Computed values

crystal	space group	functional	total magnetic moment per atom [μB per atom]
Ac2MgZn3Ge4	P-4m2, #115	r2SCAN+rVV10	0.00